Calculated properties

- Br substituting for one Nb atom at a depth of 3.3 Å in Si-terminated NbSi₂(101̄2), bromine relaxes away from the ideal site: RPBE on rescaled rev-vdW-DF2 geometries (remark: the same calculation in rev-vdW-DF2 missed its lab check on pure metals; a host atom moved far off its site; metastable, as a structure with a displaced host atom lies over 1 eV lower) ΔE for host + HBr(g) → host with Br replacing one Nb + ½ H₂(g) + Nb(s) 5.88 eV
- Rh in place of one Si atom 4.4 Å below the Si-terminated tetragonal MoSi2(112) surface: rev-vdW-DF2 (remark: this method missed its lab check on pure metals) substitution energy E_sub (Rh on the Si site, elemental solid reference states) 2.34 eV
- substitutional O impurity at a lattice site 4.0 Å beneath the (110) surface of Rh, oxygen relaxes away from the ideal site: r2SCAN+rVV10 on rescaled rev-vdW-DF2 geometries (remark: the same calculation in rev-vdW-DF2 missed its lab check on pure metals) E_sub (O from H₂O(g) − H₂(g), Rh to Rh(s)) 3.53 eV, seg. energy (ref. like site at depth 5.2 Å, negative favors this site) 0.03 eV
- one Ta-for-Si substitution 4.4 Å deep in tetragonal WSi₂(112) with Si termination: RPBE on rescaled rev-vdW-DF2 geometries (remark: the same calculation in rev-vdW-DF2 missed its lab check on pure metals) substitution energy E_sub (Ta on the Si site, elemental solid reference states) 1.51 eV
- one Ti atom filling a single Al vacancy 2.5 Å beneath the Al/Sc-terminated (111) facet of Al₃Sc: RPBE on rescaled rev-vdW-DF2 geometries (remark: the same calculation in rev-vdW-DF2 missed its lab check on pure metals) substitution energy E_sub (Ti on the Al site, elemental solid reference states) 0.72 eV, seg. energy (ref. like site at depth 4.9 Å, negative favors this site) -0.07 eV
- O substituting for one Si atom at a depth of 1.5 Å in Si-terminated CoSi₂(111): BEEF-vdW on rescaled rev-vdW-DF2 geometries (remark: the same calculation in rev-vdW-DF2 missed its lab check on pure metals; the thin clean slab is slightly more stable with its upper planes slid; metastable, as the impurity lies over 1 eV lower away from the site) E_sub (O from H₂O(g) − H₂(g), Si to Si(s)) 3.61 eV
- Ir-substituted Mo(110) (one host atom replaced in the top layer): RPBE on rescaled rev-vdW-DF2 geometries (remark: the same calculation in rev-vdW-DF2 missed its lab check on pure metals) substitution energy E_sub (Ir on the Mo site, elemental solid reference states) -0.57 eV, seg. energy (ref. like site at depth 4.4 Å, negative favors this site) -0.89 eV
- N in place of one Si atom 0.5 Å below the Si/Ti-terminated C54-TiSi2(131) surface, axes a < b < c: rev-vdW-DF2 (remark: this method missed its lab check on pure metals; metastable, as a structure with a displaced host atom lies lower) ΔE_sub (N from NH₃(g) − 3/2 H₂(g), Si to Si(s)) 0.91 eV, seg. energy (ref. like site at depth 4.6 Å, negative favors this site) -1.63 eV
- substitutional S impurity at a lattice site 4.4 Å beneath the (111) surface of Ir: r2SCAN+rVV10 on rescaled rev-vdW-DF2 geometries (remark: the same calculation in rev-vdW-DF2 missed its lab check on pure metals) E_sub (S from H₂S(g) − H₂(g), Ir to Ir(s)) 2.64 eV
- Cu occupying a single Ru vacancy in CsCl-type RuSi, 0.2 Å below the mixed Ru–Si termination of the (110) surface: RPBE on rescaled rev-vdW-DF2 geometries (remark: the same calculation in rev-vdW-DF2 missed its lab check on pure metals) substitution energy E_sub (Cu on the Ru site, elemental solid reference states) 0.99 eV, seg. energy (ref. like site at depth 4.2 Å, negative favors this site) -1.18 eV
- Ru substituting for one Zr atom at a depth of 4.3 Å in Si-terminated ZrSi₂(021), axes c < a < b: BEEF-vdW on rescaled rev-vdW-DF2 geometries (remark: the same calculation in rev-vdW-DF2 missed its lab check on pure metals) substitution energy E_sub (Ru on the Zr site, elemental solid reference states) 2.63 eV, seg. energy (ref. like site at depth 4.6 Å, negative favors this site) 0.11 eV
- Al substituting for one Mo atom at a depth of 4.1 Å in Si-terminated Mo₃Si(110): BEEF-vdW on rescaled rev-vdW-DF2 geometries (remark: the same calculation in rev-vdW-DF2 missed its lab check on pure metals) substitution energy E_sub (Al on the Mo site, elemental solid reference states) 0.72 eV
- Hf in place of one Cu atom in the top plane of the Cu(111) surface: r2SCAN+rVV10 on rescaled rev-vdW-DF2 geometries (remark: the same calculation in rev-vdW-DF2 missed its lab check on pure metals) substitution energy E_sub (Hf on the Cu site, elemental solid reference states) 0.27 eV, seg. energy (ref. like site at depth 4.1 Å, negative favors this site) -0.18 eV
- I substituting for one Ti atom at a depth of 4.0 Å in Al-terminated Al₃Ti(110), iodine relaxes away from the ideal site: rev-vdW-DF2 (remark: this method missed its lab check on pure metals; a host atom moved far off its site) ΔE for host + HI(g) → host with I replacing one Ti + ½ H₂(g) + Ti(s) 3.18 eV
- tin replacing one silicon atom in the topmost atomic plane of the nickel/silicon-terminated (111) surface of NiSi, shortest axis b, longest axis c: rev-vdW-DF2 (remark: this method missed its lab check on pure metals) substitutional energy of Sn at the Si site (reference states: crystalline α-Sn and Si) -0.38 eV, seg. energy (ref. like site at depth 4.9 Å, negative favors this site) -1.58 eV
- N_Ru in the first atomic plane of stepped Ru(101̄5), nitrogen relaxes away from the ideal site: RPBE on rescaled rev-vdW-DF2 geometries (remark: the same calculation in rev-vdW-DF2 missed its lab check on pure metals) ΔE_sub (N from NH₃(g) − 3/2 H₂(g), Ru to Ru(s)) 1.44 eV, seg. energy (ref. like site at depth 3.9 Å, negative favors this site) -2.43 eV